First-principles data

r2SCAN meta-GGA gives CaPbTi2O6 (I4mm) a V/N of 12.5 A^3/atom.